Relaxed structures from a DFT study of these cases:
- a regular As-As bond with added 2 H near the interface of Al2O3 on As-terminated In0.5Ga0.5As(001)
- a regular As-As bond near the interface of Al2O3 on As-terminated In0.5Ga0.5As(001)

They can include metastable forms and reference structures, such as a clean host or a free molecule. Learned potentials proposed many of the starting structures, and made any amorphous part.

A periodic cell (Al58As56Ga24H6In24O81, charge +2), relaxed in r2SCAN:
249
Lattice="11.849 0 0 0 11.7451 0 -0.5169 -0.4714 31.2563" pbc="T T T"
H 11.302 11.334 0.022
As 7.97 2.166 0.221
As 4.067 4.605 0.181
As 7.816 7.143 0.249
As 10.169 10.326 0.272
As 1.523 1.219 0.388
As 10.661 4.801 0.401
H 5.134 5.672 0.379
As 0.637 6.527 0.502
As 3.602 9.41 0.649
In 5.907 8.658 1.55
Ga 8.771 0.021 1.698
In 11.757 2.814 1.707
In 5.75 2.902 1.659
In 11.57 8.72 1.796
Ga 2.794 11.438 1.753
Ga 2.595 5.699 1.867
Ga 8.98 5.749 1.93
As 4.198 1.311 3.105
As 4.174 7.193 3.138
As 7.403 10.18 3.108
As 10.113 1.414 3.226
As 7.374 4.326 3.197
As 1.387 10.091 3.296
As 1.453 4.152 3.362
As 10.113 7.291 3.424
In 5.791 11.605 4.616
Ga 2.877 2.723 4.721
Ga 8.709 2.834 4.684
In 5.74 5.748 4.697
Ga 2.848 8.649 4.675
Ga 8.69 8.755 4.74
In 11.657 11.613 4.707
In 11.717 5.722 4.766
As 7.361 1.331 6.129
As 4.188 10.156 6.123
As 1.457 1.305 6.164
As 4.189 4.235 6.177
As 10.058 4.283 6.181
As 1.483 7.211 6.172
As 7.315 7.25 6.16
As 10.069 10.172 6.204
Ga 8.714 -0.11 7.635
In 11.699 2.803 7.615
Ga 2.808 5.718 7.62
Ga 8.695 5.777 7.624
In 11.693 8.67 7.635
Ga 2.817 11.585 7.625
In 5.798 2.775 7.653
In 5.743 8.706 7.659
As 4.169 1.314 9.104
As 10.086 1.344 9.074
As 1.429 4.286 9.082
As 7.348 4.307 9.099
As 4.152 7.186 9.076
As 10.065 7.221 9.097
As 1.446 10.137 9.099
As 7.358 10.179 9.105
Ga 2.803 2.813 10.535
Ga 8.738 2.825 10.525
In -0.163 -0.126 10.552
In 5.784 -0.122 10.618
In 5.717 5.74 10.588
In 11.639 5.716 10.562
Ga 2.785 8.625 10.55
Ga 8.716 8.713 10.576
As 1.404 1.397 11.989
As 7.385 1.421 12.025
As 10.086 4.215 12.048
As 1.38 7.182 12.01
As 7.324 7.231 12.01
As 4.193 10.058 11.99
As 10.097 10.178 12.043
As 4.14 4.243 12.057
Ga 2.806 -0.148 13.299
Ga 8.667 5.713 13.409
Ga 8.778 -0.009 13.483
Ga 2.685 5.67 13.478
In -0.177 8.666 13.519
In -0.159 2.793 13.602
In 5.807 2.849 13.566
In 5.768 8.643 13.601
As 4.145 1.253 14.786
As 1.445 10.264 14.816
As 4.017 7.109 14.924
As 9.979 7.145 14.87
As 7.426 10.281 14.884
As 10.136 1.346 15.146
As 1.394 4.256 15.136
As 7.328 4.425 15.059
Ga 8.786 8.784 16.312
Ga 2.863 8.855 16.261
In 5.625 -0.205 16.367
Ga 2.777 2.524 16.399
Ga 8.704 2.935 16.47
In 11.53 5.786 16.487
In -0.089 -0.23 16.622
In 5.524 5.721 16.583
As 0.769 7.974 17.487
As 6.591 7.974 17.507
H 8.422 0.319 17.725
As 2.133 0.585 17.786
As 7.32 1.36 17.752
As 4.551 3.506 17.754
As 10.65 9.462 17.922
As 4.667 9.598 17.854
As 9.979 4.506 18.231
H 1.104 7.699 18.94
Al 2.992 3.962 19.432
O 9.59 -0.267 19.73
O 1.387 4.664 19.738
Al -0.179 3.732 19.847
O 6.859 5.899 19.819
Al 6.899 7.847 19.91
O -0.013 1.943 19.961
Al 8.617 5.713 19.958
Al 1.565 1.044 20.089
Al 7.453 1.739 20.18
O 6.917 9.616 20.193
O 4.502 0.353 20.316
O 8.754 7.483 20.413
Al 10.388 1.027 20.485
O 9.127 2.319 20.5
Al 8.316 10.662 20.522
O 3.8 5.169 20.558
Al 5.615 10.829 20.639
Al 4.491 1.97 20.747
O 2.728 2.507 20.663
O 6.089 2.799 20.691
Al 5.457 5.75 20.874
O 7.116 0.169 20.952
Al 2.102 5.854 21.029
O 5.433 7.517 21.085
O 1.146 -0.127 21.3
O 2.606 7.528 21.414
O 11.127 3.862 21.569
O 8.736 4.956 21.585
O 0.354 6.403 21.582
Al 9.832 8.244 21.669
O -0.327 8.897 21.872
O 9.105 9.865 21.891
Al 9.325 3.314 21.986
Al 4.121 8.32 22.006
O 4.724 10.037 22.032
O 10.487 0.706 22.265
Al 6.175 3.328 22.444
O 6.237 5.13 22.402
Al 1.055 7.841 22.415
Al 0.636 10.4 22.387
O 4.407 2.661 22.488
O 1.95 4.763 22.482
O 7.787 2.544 22.627
Al 0.15 5.001 22.604
Al 2.69 3.194 22.676
Al 7.93 5.903 22.898
O 9.285 7.164 23.009
O 1.894 9.382 23.076
Al 9.718 10.837 23.234
Al 11.407 1.815 23.312
O 1.233 2.403 23.278
O 10.085 2.958 23.641
Al 4.777 10.982 23.589
O 5.872 0.753 23.726
O 4.084 7.723 23.711
O 11.402 10.746 23.846
O 8.459 0.013 24.041
Al 7.459 1.47 23.997
O 3.519 0.514 24.114
O 1.232 7.23 24.103
O 7.073 7.049 24.221
O 6.12 3.15 24.3
O 11.399 5.161 24.293
Al 4.618 1.954 24.4
O 8.327 4.861 24.364
O 6.113 10.045 24.425
O 9.041 9.44 24.535
O 3.205 3.314 24.584
Al 8.775 7.721 24.634
Al 2.557 8.533 24.576
Al 5.373 7.173 24.76
Al 9.948 4.239 24.853
O 3.728 9.963 24.87
O -0.047 1.434 25.02
Al 7.707 10.438 25.009
Al 6.682 4.645 25.058
Al 1.519 2.43 25.163
O 5.112 5.471 25.238
Al 0.848 5.953 25.327
Al -0.133 -0.256 25.411
Al 2.996 -0.28 25.668
O 7.878 1.648 25.809
Al 3.611 4.618 25.777
O 2.527 5.936 25.949
Al 5.26 9.826 26.004
O 1.33 10.784 26.026
O 9.434 7.078 26.08
O 4.918 2.007 26.24
O 0.986 3.8 26.154
O 2.437 1.341 26.25
O 5.276 8.066 26.294
O 2.186 8.451 26.338
O 9.861 3.438 26.42
O 10.321 0.035 26.497
Al 9.513 1.653 26.585
Al 6.539 2.36 26.727
O 6.833 4.117 26.71
O 7.11 10.103 26.657
O 0.296 6.654 26.887
O 4.412 11.147 26.87
Al 10.644 7.517 27.22
O 11.124 9.237 27.336
O 3.467 3.876 27.433
Al 1.123 9.558 27.385
Al 3.486 2.069 27.495
Al 2.16 6.982 27.473
Al 1.114 3.712 27.918
Al 5.223 7.612 28.024
Al 10.591 10.834 28.018
Al 9.703 3.707 28.262
Al 6.76 4.867 28.292
O 3.862 6.532 28.273
O 6.695 6.638 28.319
Al 7.57 10.115 28.343
O 9.378 1.945 28.36
O 6.873 2.083 28.403
O 0.404 11.142 28.495
O 1.8 2.155 28.551
O 11.354 4.141 28.634
Al 4.71 11.302 28.631
O 1.685 5.33 28.686
O 1.784 8.439 28.687
O 8.976 11.164 28.668
O 8.463 4.879 28.754
O 10.299 6.786 28.834
O 4.734 9.158 28.755
O 4.412 1.398 28.891
Al 3.616 4.894 28.971
O 8.3 8.604 28.967
O 6.47 11.277 29.038
Al 7.995 0.905 29.201
O 5.407 4.158 29.168
Al 8.442 6.742 29.178
O 2.96 11.037 29.156
Al 1.566 0.497 29.304
Al -0.085 5.745 29.353
Al 3.095 9.27 29.569
Al 5.651 2.415 29.688
H 8.821 8.967 29.776
H 6.403 5.543 31.043

A periodic cell (Al58As56Ga24H6In24O81), relaxed in r2SCAN:
249
Lattice="11.849 0 0 0 11.7451 0 -0.5169 -0.4714 31.2563" pbc="T T T"
As 7.961 2.175 0.208
As 4.066 4.624 0.193
As 7.787 7.17 0.212
As 1.134 0.889 0.283
As 10.698 4.84 0.411
H 5.15 5.675 0.368
As 0.695 6.526 0.499
As 3.528 9.376 0.635
As 10.08 10.334 0.592
In 5.844 8.656 1.533
In 0.046 2.827 1.61
Ga 2.75 11.483 1.64
In 5.728 2.938 1.692
Ga 8.637 0.22 1.808
Ga 2.645 5.727 1.916
Ga 8.98 5.793 1.899
In 11.713 8.641 1.874
As 4.157 1.315 3.066
As 7.355 10.208 3.09
As 10.168 1.518 3.209
As 7.389 4.352 3.193
As 4.219 7.201 3.19
As 1.437 10.145 3.304
As 1.458 4.174 3.362
As 10.102 7.311 3.429
In 5.754 11.643 4.609
Ga 2.89 2.747 4.712
Ga 8.724 2.862 4.684
In 5.742 5.74 4.72
Ga 2.847 8.661 4.685
Ga 8.681 8.799 4.731
In 11.642 11.64 4.684
In 11.713 5.729 4.766
As 7.361 1.346 6.114
As 4.187 10.174 6.134
As 1.46 1.317 6.151
As 4.206 4.224 6.197
As 10.061 4.301 6.198
As 1.482 7.216 6.175
As 7.327 7.27 6.154
As 10.074 10.196 6.198
Ga 8.71 -0.087 7.626
In 11.707 2.81 7.61
Ga 2.814 5.72 7.615
Ga 8.7 5.803 7.627
In 11.697 8.684 7.629
Ga 2.813 11.603 7.627
In 5.802 2.777 7.665
In 5.751 8.72 7.655
As 4.176 1.317 9.118
As 10.094 1.352 9.076
As 1.438 4.288 9.088
As 7.358 4.315 9.105
As 4.158 7.195 9.074
As 10.073 7.238 9.108
As 1.447 10.15 9.104
As 7.364 10.193 9.107
Ga 2.805 2.817 10.543
Ga 8.749 2.839 10.526
Ga 2.794 8.634 10.548
In -0.164 -0.115 10.555
In 5.783 -0.122 10.623
In 5.722 5.749 10.586
In 11.646 5.72 10.559
Ga 8.718 8.728 10.58
As 1.409 1.397 12.002
As 7.394 1.425 12.028
As 1.388 7.185 12.012
As 7.326 7.239 12.017
As 4.202 10.06 12.003
As 10.096 4.222 12.06
As 4.145 4.254 12.068
As 10.106 10.185 12.055
Ga 2.811 -0.148 13.31
Ga 8.675 5.724 13.413
Ga 8.784 -0.004 13.489
Ga 2.69 5.683 13.49
In -0.167 8.666 13.517
In -0.148 2.8 13.611
In 5.814 2.853 13.565
In 5.77 8.648 13.608
As 4.154 1.256 14.793
As 1.447 10.261 14.827
As 4.023 7.122 14.944
As 9.987 7.152 14.88
As 7.435 10.282 14.894
As 1.405 4.259 15.148
As 7.334 4.431 15.064
As 10.144 1.351 15.155
Ga 8.803 8.793 16.323
Ga 2.865 8.865 16.282
In 5.64 -0.197 16.368
Ga 2.795 2.529 16.412
Ga 8.711 2.939 16.469
In 11.539 5.792 16.49
In -0.075 -0.227 16.624
In 5.532 5.726 16.588
As 0.772 7.979 17.51
As 6.599 7.981 17.513
H 8.431 0.333 17.733
As 2.133 0.593 17.793
As 7.325 1.372 17.759
As 4.567 3.516 17.767
As 10.661 9.47 17.94
As 4.685 9.611 17.871
As 9.985 4.515 18.239
H 1.1 7.69 18.961
Al 2.998 3.96 19.433
O 9.595 -0.25 19.737
O 1.395 4.669 19.741
O 6.87 5.897 19.819
Al -0.176 3.746 19.852
Al 6.912 7.846 19.908
O -0.011 1.958 19.963
Al 8.626 5.711 19.966
Al 1.568 1.058 20.086
Al 7.459 1.747 20.184
O 6.932 9.615 20.195
O 4.506 0.362 20.315
O 8.766 7.484 20.403
Al 10.394 1.043 20.493
O 9.13 2.332 20.511
Al 8.322 10.669 20.521
O 3.808 5.17 20.557
Al 5.612 10.825 20.612
Al 4.494 1.978 20.747
O 2.731 2.511 20.661
O 6.095 2.804 20.697
O 7.115 0.171 20.942
Al 5.465 5.749 20.87
Al 2.114 5.851 21.031
O 5.443 7.516 21.079
O 1.142 -0.119 21.288
O 2.62 7.527 21.403
O 11.133 3.872 21.575
O 8.733 4.961 21.597
O 0.369 6.401 21.585
Al 9.841 8.245 21.659
O -0.314 8.899 21.85
O 9.12 9.868 21.882
Al 9.329 3.323 22.002
Al 4.133 8.319 22.002
O 4.725 10.036 22.009
O 10.493 0.727 22.27
O 6.234 5.133 22.399
Al 1.07 7.852 22.395
Al 0.646 10.405 22.376
O 4.409 2.664 22.486
Al 6.174 3.332 22.451
O 1.966 4.767 22.487
O 7.789 2.549 22.633
Al 0.165 5 22.613
Al 2.698 3.198 22.705
Al 7.921 5.905 22.913
O 9.29 7.163 22.992
O 1.917 9.392 23.047
Al 9.727 10.839 23.227
Al 11.405 1.832 23.326
O 1.231 2.414 23.287
Al 4.785 10.975 23.573
O 5.878 0.746 23.725
O 10.092 2.987 23.656
O 4.096 7.715 23.705
O 11.407 10.735 23.827
O 8.463 0.019 24.012
Al 7.46 1.474 24
O 3.523 0.509 24.101
O 1.234 7.267 24.086
O 7.086 7.068 24.21
O 6.113 3.145 24.299
O 11.42 5.169 24.299
Al 4.621 1.942 24.41
O 8.31 4.856 24.375
O 6.128 10.02 24.379
O 9.052 9.442 24.529
O 3.212 3.303 24.591
Al 8.8 7.72 24.624
Al 2.574 8.55 24.565
Al 5.389 7.177 24.766
O 3.753 9.962 24.846
Al 9.949 4.274 24.879
O -0.043 1.41 25.014
Al 7.71 10.447 24.98
Al 6.678 4.617 25.095
Al 1.519 2.405 25.182
O 5.119 5.472 25.247
Al 0.831 6.025 25.316
Al -0.134 -0.279 25.403
Al 3.01 -0.296 25.66
O 7.878 1.643 25.801
Al 3.606 4.612 25.787
O 2.5 5.912 25.932
O 9.527 6.992 25.992
Al 5.304 9.839 25.99
O 1.345 10.752 25.964
O 4.921 1.973 26.241
O 0.974 3.732 26.19
O 2.445 1.313 26.252
O 5.304 8.079 26.293
O 2.217 8.439 26.324
O 9.853 3.434 26.425
O 10.306 0.021 26.475
Al 9.51 1.645 26.588
O 7.103 10.212 26.616
Al 6.537 2.315 26.75
O 6.815 4.072 26.736
O 0.299 6.678 26.886
O 4.414 11.123 26.862
Al 10.611 7.517 27.237
O 11.135 9.228 27.28
O 3.488 3.853 27.429
Al 1.13 9.554 27.359
Al 3.483 2.036 27.513
Al 2.143 6.976 27.471
Al 1.097 3.667 27.94
Al 5.207 7.602 28.025
Al 10.595 10.804 27.988
Al 9.685 3.691 28.274
Al 6.746 4.823 28.329
O 3.829 6.52 28.255
O 6.596 6.558 28.341
Al 7.648 10.014 28.303
O 9.359 1.923 28.355
O 6.869 2.023 28.419
O 0.425 11.124 28.411
O 1.825 2.13 28.567
O 8.333 8.474 28.554
Al 4.731 11.225 28.63
O 11.344 4.093 28.655
O 8.457 4.881 28.742
O 1.671 5.287 28.69
O 1.766 8.431 28.668
O 9.015 11.121 28.701
O 10.328 6.74 28.831
O 4.705 9.149 28.752
O 4.424 1.34 28.89
Al 3.602 4.878 28.965
O 6.514 11.191 29.026
Al 8.42 6.815 29.1
O 2.954 11.021 29.141
Al 7.977 0.817 29.199
O 5.391 4.095 29.19
Al 1.552 0.468 29.33
Al -0.102 5.708 29.361
Al 3.066 9.263 29.574
Al 5.639 2.36 29.696
H 10.375 10.493 30.759
H 6.393 5.544 31.031
H 8.594 9.053 31.023

A periodic cell (Al58As56Ga24H6In24O81), relaxed in r2SCAN:
249
Lattice="11.849 0 0 0 11.7451 0 -0.5169 -0.4714 31.2563" pbc="T T T"
As 7.961 2.175 0.208
As 4.066 4.624 0.193
As 7.787 7.17 0.212
As 1.134 0.889 0.283
As 10.699 4.839 0.411
H 5.149 5.676 0.368
As 0.695 6.526 0.498
As 3.528 9.376 0.635
As 10.08 10.334 0.592
In 5.845 8.657 1.533
In 0.047 2.827 1.611
Ga 2.75 11.483 1.639
In 5.729 2.939 1.692
Ga 8.637 0.22 1.808
Ga 2.646 5.727 1.916
Ga 8.981 5.794 1.899
In 11.714 8.64 1.874
As 4.157 1.316 3.065
As 7.355 10.208 3.09
As 10.169 1.519 3.209
As 7.389 4.352 3.193
As 4.219 7.202 3.19
As 1.437 10.145 3.304
As 1.458 4.174 3.362
As 10.103 7.31 3.429
In 5.755 11.643 4.608
Ga 2.891 2.747 4.712
Ga 8.724 2.862 4.684
In 5.743 5.741 4.72
Ga 2.847 8.662 4.685
Ga 8.681 8.799 4.731
In 11.643 11.64 4.684
In 11.713 5.729 4.766
As 7.362 1.347 6.114
As 4.187 10.175 6.134
As 1.461 1.317 6.151
As 4.206 4.225 6.197
As 10.062 4.301 6.198
As 1.482 7.216 6.175
As 7.327 7.27 6.154
As 10.074 10.197 6.198
Ga 8.71 -0.086 7.626
In 11.707 2.81 7.61
Ga 2.814 5.72 7.615
Ga 8.7 5.803 7.627
In 11.698 8.684 7.629
Ga 2.813 11.603 7.627
In 5.802 2.777 7.665
In 5.752 8.72 7.655
As 4.177 1.317 9.118
As 10.094 1.353 9.076
As 1.438 4.288 9.088
As 7.359 4.316 9.105
As 4.158 7.195 9.074
As 10.073 7.238 9.108
As 1.448 10.15 9.104
As 7.365 10.193 9.107
Ga 2.805 2.817 10.543
Ga 8.749 2.839 10.526
Ga 2.795 8.634 10.548
In -0.163 -0.115 10.555
In 5.783 -0.122 10.623
In 5.723 5.749 10.586
In 11.646 5.72 10.559
Ga 8.719 8.728 10.58
As 1.41 1.397 12.002
As 7.394 1.425 12.029
As 1.388 7.185 12.012
As 7.326 7.239 12.017
As 4.202 10.06 12.003
As 10.097 4.222 12.06
As 4.145 4.254 12.068
As 10.106 10.185 12.055
Ga 2.811 -0.148 13.31
Ga 8.675 5.724 13.414
Ga 8.784 -0.004 13.489
Ga 2.69 5.683 13.49
In -0.167 8.666 13.517
In -0.148 2.8 13.611
In 5.814 2.853 13.565
In 5.771 8.647 13.608
As 4.154 1.256 14.793
As 1.447 10.261 14.828
As 4.023 7.122 14.944
As 9.988 7.152 14.88
As 7.435 10.282 14.894
As 1.405 4.259 15.148
As 7.334 4.431 15.064
As 10.144 1.351 15.155
Ga 8.803 8.793 16.323
Ga 2.865 8.865 16.282
In 5.64 -0.198 16.368
Ga 2.794 2.529 16.413
Ga 8.711 2.939 16.47
In 11.539 5.792 16.49
In -0.076 -0.228 16.624
In 5.532 5.725 16.588
As 0.772 7.979 17.51
As 6.599 7.981 17.513
H 8.431 0.333 17.733
As 2.133 0.592 17.794
As 7.325 1.372 17.759
As 4.567 3.516 17.767
As 10.66 9.469 17.941
As 4.685 9.611 17.871
As 9.984 4.515 18.239
H 1.1 7.69 18.962
Al 2.997 3.96 19.433
O 9.595 -0.25 19.738
O 1.394 4.668 19.74
O 6.87 5.897 19.819
Al -0.176 3.745 19.852
Al 6.911 7.846 19.908
O -0.011 1.957 19.963
Al 8.626 5.711 19.966
Al 1.568 1.057 20.086
Al 7.458 1.746 20.185
O 6.931 9.615 20.195
O 4.505 0.362 20.315
O 8.765 7.483 20.403
Al 10.394 1.043 20.493
O 9.129 2.331 20.511
Al 8.321 10.669 20.521
O 3.807 5.17 20.557
Al 5.612 10.825 20.612
Al 4.493 1.978 20.747
O 2.73 2.51 20.661
O 6.095 2.804 20.697
O 7.115 0.171 20.942
Al 5.465 5.748 20.87
Al 2.113 5.851 21.031
O 5.442 7.515 21.079
O 1.141 -0.119 21.288
O 2.619 7.527 21.403
O 11.132 3.872 21.575
O 8.733 4.96 21.597
O 0.368 6.401 21.585
Al 9.841 8.244 21.659
O -0.315 8.898 21.851
O 9.119 9.868 21.882
Al 9.328 3.323 22.002
Al 4.132 8.319 22.003
O 4.724 10.036 22.009
O 10.492 0.726 22.271
O 6.233 5.133 22.399
Al 1.069 7.852 22.396
Al 0.645 10.404 22.376
O 4.408 2.663 22.486
Al 6.174 3.332 22.451
O 1.965 4.766 22.487
O 7.789 2.549 22.633
Al 0.165 5 22.613
Al 2.697 3.198 22.704
Al 7.921 5.905 22.913
O 9.289 7.163 22.992
O 1.916 9.391 23.048
Al 9.726 10.839 23.227
Al 11.404 1.832 23.326
O 1.231 2.414 23.286
Al 4.785 10.974 23.573
O 5.877 0.746 23.726
O 10.091 2.986 23.656
O 4.095 7.714 23.706
O 11.406 10.735 23.827
O 8.462 0.018 24.012
Al 7.46 1.474 24
O 3.522 0.509 24.101
O 1.233 7.266 24.087
O 7.085 7.067 24.21
O 6.112 3.144 24.299
O 11.419 5.168 24.299
Al 4.621 1.941 24.41
O 8.309 4.855 24.375
O 6.128 10.019 24.379
O 9.051 9.441 24.53
O 3.211 3.303 24.591
Al 8.8 7.72 24.625
Al 2.573 8.549 24.566
Al 5.389 7.177 24.766
O 3.753 9.962 24.846
Al 9.949 4.273 24.879
O -0.043 1.41 25.014
Al 7.709 10.447 24.98
Al 6.678 4.617 25.095
Al 1.519 2.405 25.182
O 5.118 5.471 25.247
Al 0.83 6.023 25.316
Al -0.135 -0.279 25.403
Al 3.009 -0.297 25.66
O 7.878 1.643 25.801
Al 3.606 4.611 25.787
O 2.5 5.912 25.933
O 9.527 6.991 25.992
Al 5.303 9.839 25.99
O 1.344 10.752 25.965
O 4.921 1.973 26.241
O 0.974 3.733 26.189
O 2.444 1.313 26.252
O 5.304 8.079 26.294
O 2.216 8.439 26.324
O 9.853 3.433 26.425
O 10.306 0.021 26.474
Al 9.509 1.645 26.588
O 7.102 10.212 26.616
Al 6.536 2.315 26.75
O 6.815 4.072 26.736
O 0.299 6.677 26.886
O 4.413 11.123 26.861
Al 10.611 7.517 27.237
O 11.135 9.227 27.28
O 3.487 3.853 27.429
Al 1.129 9.554 27.36
Al 3.483 2.036 27.513
Al 2.142 6.976 27.471
Al 1.097 3.668 27.94
Al 5.206 7.602 28.025
Al 10.595 10.803 27.988
Al 9.685 3.691 28.274
Al 6.745 4.823 28.329
O 3.828 6.52 28.256
O 6.596 6.558 28.341
Al 7.648 10.014 28.302
O 9.359 1.923 28.355
O 6.869 2.023 28.419
O 0.424 11.124 28.411
O 1.824 2.13 28.567
O 8.333 8.474 28.552
Al 4.73 11.225 28.63
O 11.343 4.093 28.654
O 8.457 4.881 28.742
O 1.671 5.287 28.69
O 1.765 8.431 28.668
O 9.014 11.121 28.701
O 10.327 6.74 28.831
O 4.704 9.149 28.753
O 4.424 1.34 28.89
Al 3.602 4.878 28.966
O 6.514 11.191 29.026
Al 8.42 6.815 29.1
O 2.953 11.021 29.14
Al 7.976 0.817 29.199
O 5.391 4.095 29.19
Al 1.551 0.468 29.33
Al -0.102 5.708 29.361
Al 3.065 9.263 29.574
Al 5.639 2.359 29.696
H 10.376 10.493 30.759
H 6.393 5.544 31.031
H 8.595 9.054 31.024
